[PET-MAD-S 1.6+D3(BJ) (machine-learned potential)] ordered ZnCl1.5Br0.5 (P3m1, no. 156): volume = 21.9 Å³/atom
[rSCAN] B2AsSb (P3m1, no. 156): volume = 15.9 Å³/atom